Computed values

When Si-O bond cleavage in Si(OH)₃-OH by H₃PO₄ in aqueous solution (with 2 extra explicit water molecules and 1 M etchant, via an associative route) is calculated with ωB97M-V/SMD//B3LYP-D4 (remark: this method missed its lab check), the relative electronic energy of the pre-reactive complex (separated reactants set to zero) is -42.9 kJ/mol, the TS1 electronic energy relative to the free reactants (Si-O bond forms) is -10.9 kJ/mol, the electronic energy ΔE of the first intermediate (an adduct) with the separated reactants as zero is -12.6 kJ/mol, the electronic energy of TS2 (H transfer) relative to the separated reactants is -6.0 kJ/mol, the ΔE_elec of INT2 (adduct) vs. separated reactants is -22.0 kJ/mol and the electronic energy of TS3 (Si-O bond cleavage) relative to the separated reactants is -20.8 kJ/mol.
When the gas-phase ion-pair formation e⁻ + S(OH)(OtBu) → S(OtBu)⁺ (as loosely held pieces) + OH⁻ + e⁻ is calculated with r²SCAN-D4//ωB97X-D3(BJ) (remark: not checked against measurements), the thermochemical threshold E_th(0 K) is 9.00 eV.
When the band of the Al-N stretch of NH bonded to Al and Hf (one mode per cell) at the reacting site after the step N-H* + Hf(NMe2)4 → N-Hf(NMe2)3* + HNMe2 on AlN(101̄0) with NH₂ and H coadsorbed one per site on all first-layer Al and N atoms respectively (simulation cell of 0.9 nm²) is calculated with DFT (PBEsol) (remark: not checked against measurements; the product may have lower forms), the I_IR per cell (E ⊥ surface) is 3.3 km/mol.
We ran DD-PBE0 on HSE06 geometries on Be on the Ga site neighboring Mn on the Ga site in GaN (charge -1, spin 2, about Cs symmetry, nucleus: Ga with 4 N at 1.94 to 1.97 Å, 3.1 Å from the atom with the most spin, mean of 2 alike) and found that its ⁶⁹Ga quadrupole coupling constant is 5.72 MHz and its atomic spin population (Voronoi partitioning) is 0.009 electrons.
We ran ωB97M-V/C-PCM//B3LYP-D4 on the water-only wet etch step on an oxidized Ti nitride surface (cluster Ti(OH)₃-NHTi(OH)₃, Ti-N bond hydrolyzed) (hydrolyzed in pure water, 3 more waters included explicitly) (remark: this method missed its lab check; the metal has fewer neighbors than in many solids, so may react far more easily than its film; the metal may hold too few waters; ωB97M-V's barriers on metals are below measured ones; forms with a further bridge, which can be much lower, were left out) and found that its Gibbs energy of activation at 25 °C taken as the largest increase from the reactants or any preceding minimum is 7.9 kJ/mol and its common logarithm of the transition-state theory (TST) rate per bond per second in pure water at 25 °C is 11.4.
When a Si-vacancy complex in Ge (total spin moment of 2 μB in the -2 charge state and 1 μB in the -3 charge state) is calculated with hybrid DFT (HSE06) (remark: the spin is unsure; the pair isn't bound at some charges; depends on the cell's size), the (−2/−3) charge transition level above the VBM is 0.56 eV and the (−2/−3) charge transition level below the CBM is 0.23 eV.
When Si on the N site neighboring an interstitial H atom in β-N₄Si₃ (N site with 3 Si ligands, mean bond length 1.74 Å, net spin moment 0 μB when the charge is +2 and 1 μB when it is +1, metastable geometry at charge +2) is calculated with DD-r²SCAN (remark: one charge is never the lowest (negative U); the pair isn't bound at some charges; such barriers missed their lab check, and real ones can be far lower), the Marcus-theory energy barrier to electron capture, initial charge +2 is 1.81 eV, the classical hole capture barrier at charge +1 from the configuration coordinate diagram is 0.07 eV and the Marcus barrier for hole capture in charge state +1 is 0.01 eV.
We ran DFT (r2SCAN) on Nb migration by the interstitial mechanism in Ti2AlN [P63/mmc] and found that its magnetic moment of Nb in the lowest-energy state is 0 Bohr magnetons, its ΔV_rel (ground state) is 16.0 Å3, its d_min(Nb-Al) in the lowest-energy configuration is 2.69 Å and its d_min(Nb-Ti) in the lowest-energy configuration is 2.84 Å.
We ran RPBE//r²SCAN+rVV10 on the ligand transfer F* + SiCl4 → Cl* + SiFCl3, which hands Cl to the added Ga atom (originally bonded to 6 F) on GaF₃(011̄2) with one added GaF₃ unit (cell area 2.01 nm²) (remark: r2SCAN+rVV10 missed its lab check on barriers; includes a rearrangement after desorption; the barrier may be largely the molecule's release from another site) and found that its max_(i<j) (E_j − E_i) along the reaction path, including desorption is 1.31 eV.
When the band of the symmetric C-H stretch of CH3 bonded to Si (3 modes per cell) at the reacting site after the step SiMe3(NMe2) → SiMe3* + NMe2* on p(2×2)-O on Ru(0001) at a quarter monolayer in hcp hollows (simulation cell of 1.0 nm²) is calculated with r²SCAN+rVV10 (remark: the product may have lower forms), the average bond length for the stretching mode is 1.095 Å and the bond-projected interatomic force constant in Cartesian coordinates is 29.9 eV/Å².
When an O atom (bonded to 2 In and 1 Ga; 3.58 Å from the defect) at an O vacancy (charge +2; the missing O was bonded to 1 In and 2 Ga; nearest metals Ga at 1.7 Å, In at 2.4 Å, Ga at 2.9 Å, Ga at 3.0 Å and In at 3.4 Å) in amorphous mixed oxide of indium, gallium and zinc in the atomic proportions 3:2:1 is calculated with DFT (r2SCAN) (remark: not checked against measurements; a learned potential made the glass; includes a lasting rearrangement of the glass; without the cell's charged background, about 0.2 eV higher per unit of positive charge; with the core hole its sign may differ), the O 1s BE shift (initial state only) vs. mean O BE of the defect-free film is 0.07 eV and the initial-state ΔBE(O 1s) vs. the same atom without the defect is -0.11 eV.
We ran r²SCAN+rVV10 on Sn(NMe2)4 adsorbed on bare Ta(110) (coverage 0.81 per nm², reacted: split into SnC6H18N3 (on Ta), C2H4N (on Ta) and 2 × H (on Ta), 1 Sn-N and 2 C-H bonds opened) and found that its non-local van der Waals contribution to the adsorption energy is -1.23 eV.
We ran DFT (r2SCAN) on the 30 In atoms in amorphous In-Ga-Zn oxide (In:Ga:Zn = 5:1:6) (defect-free, quenched sample 7) (remark: not checked against measurements; a learned potential made the glass) and found that its standard deviation of the initial-state In 1s core-level shift across atoms is 0.28 eV, its most negative deviation of the initial-state indium 1s binding energy from its mean is -0.53 eV and its initial-state E_B,max − ⟨E_B⟩ for the In 1s level of these atoms is 0.54 eV.
We ran rev-vdW-DF2 + harmonic transition-state theory on out-diffusion of fluorine at the stepped (321) surface of molybdenum (weakest-bound of 6 F adatoms per supercell (10.8 atoms/nm²), from its preferred site 2.15 to 4.3 Å below the surface to its preferred subsurface site in the top 2.15 Å, others still adsorbed) (remark: not checked against measurements) and found that its log₁₀ rate constant (s⁻¹) at 200 °C is 9.7, its log₁₀ rate constant (s⁻¹) at 300 °C is 10.3 and its log₁₀ rate constant (s⁻¹) at 400 °C is 10.7.
When interstitial W in TiSi [Pnma] is calculated with RPBE on r²SCAN geometries (remark: not checked against measurements; it pushes an atom of Si off its site), the heat of solution of W from bulk tungsten is 5.46 eV.
When the band of the O-H stretch of weakly hydrogen-bonded OH bonded to Si (3 modes per cell) at the reacting site before the step Mg-O-H* + HfCl4 → Mg-O-HfCl3* + HCl (earlier: MgCp2 binds at O-H and loses Cp as CpH, then H2O replaces the grafted group's Cp with OH, releasing CpH) on α-cristobalite SiO₂(101) with a single-silanol density of 4.9 nm⁻² (simulation cell of 1.6 nm²) is calculated with DFT (PBEsol) (remark: not checked against measurements; other bonds also changed, which the equation doesn't show), the I_IR per cell (E ⊥ surface) is 24 km/mol.
We ran rev-vdW-DF2 on cyclo[CCHCHCHCH] on Ir(211) at a preadsorbed O coverage of 5.5 nm⁻² (A = 1.09 nm²) and found that its Bader net charge Q_ads is -0.06 e, its work function change upon adsorption, ΔΦ is -0.54 eV and its ω_max of the adsorbate (harmonic) is 3114 cm-1.
When the reaction Hf(cyclo[CCHCHCHCH])(CH3)2(Cp)* → Hf(CH3)2(Cp)* + cyclo[CCHCHCHCH]* on Hf/N-terminated HfN(100) is calculated with r²SCAN+rVV10//rev-vdW-DF2 (remark: the same calculation in rev-vdW-DF2 missed its lab check; a much lower path may exist), the activation barrier relative to the adsorbed reactant is 2.56 eV.
When the reaction Ti(C6H6)2(g) + 2 SiH3N(CH3)2(g) → TiSi2(s) + C6H6(g) + 2 CH3NCH2(g) + 3 C2H2(g) + 4 H2(g) is calculated with optB88-vdW//rev-vdW-DF2 (remark: this method missed its lab check, putting depositions too far uphill), the ΔE_rxn (electronic) is 8.30 eV, the reaction free energy at 200 °C with each gas at 1 bar is 2.91 eV, the reaction free energy at 300 °C with each gas at 1 bar is 1.94 eV and the reaction free energy at 400 °C with each gas at 1 bar is 0.96 eV.
When gaseous TeHF (name: fluorohydridotellurium) is calculated with binary-encounter-Bethe (BEB) theory on G0W0 levels//ωB97X-D3(BJ) (remark: this method missed its lab check), the σ_max (total electron-impact ionization) is 6.41 Å².
We ran B3LYP-D4/C-PCM on the first transition state in the aqueous cleavage of the Si-Si bond of SiH2-SiH2 in the ring SiH2(SiH2)4 (a cluster model of amorphous silicon) by water (3 further explicit waters, in pure water, direct path with no adduct; at this point: Si-O forms, Si-Si breaks and 2 H transfers) and found that its Si–Si distance to the leaving group is 3.004 Å, its magnitude of the imaginary vibrational frequency is 507 cm-1, its Si-O distance (forming bond) is 1.754 Å and its angle of the bond being formed to the leaving-group bond is 177 degrees.
We ran PBEsol ΔSCF on HSE06 geometries on a Hf atom (bonded to 6 O at 2.07 to 2.37 Å; 2.0 Å from the defect's centre; 4.2 Å into the monoclinic HfO2 from the interface) at an O vacancy (charge -2; 5.9 Å into the monoclinic HfO2 from the interface) in a stack of monoclinic-phase (001) HfO₂ on top of a-SiO₂ (remark: atoms' shifts narrowly missed their lab check; one small model of the interface; the frozen core made Hf's shifts 21% too large in test molecules) and found that its Hf 4f CLS vs. the average BE in the defect-free m-HfO₂ interior is -1.82 eV, its Hf 4f initial-state BE shift relative to the average for atoms inside pristine monoclinic HfO₂ is -1.03 eV and its final-state binding-energy shift ΔE_final of Hf 4f w.r.t. the interior average of pristine monoclinic-phase HfO₂ is -0.79 eV.
We ran B3LYP-D4/C-PCM with no outer waters on [Hg(SO₄)(OH)(H₂O)₂]⁻ in aqueous solution (distorted seesaw, singlet, ligand bound by 1 sulfuryl O; ligand, in any protonation state: sulfate) and found that its internuclear distance between the most positively charged H and the O bonded to it is 0.969 Å, its zero-point energy (ZPE) is 203.2 kJ/mol and its coordination number of Hg is 4.
When Au solute at the CSL-matched Mo(110)‖Ru(0001) interface (substitutional solute, most open Mo site, 1.05 nm² of interface per solute atom, 15:16 commensurate surface cells, in-plane rotation 24.7°, ruthenium strained 3% and 0.9%) is calculated with DFT (r2SCAN) (remark: not checked against measurements; an idealized interface, with no sites tried inside the Ru), the E_seg relative to a substitutional site in bulk Mo (negative if bound) is -0.64 eV.